According to r2SCAN meta-GGA, an O vacancy with added H near the interface of amorphous Al2O3 on amorphous SiO2 (1.7 Å into the amorphous SiO2 from interface 1) (remark: one site in one model; the passivant doesn't stay bonded at the defect; not checked against measurements) has a H binding energy relative to interstitial H 4.3 Å into a-SiO2, positive if bound, EF at the VBM of a-Al2O3 of -0.16 eV.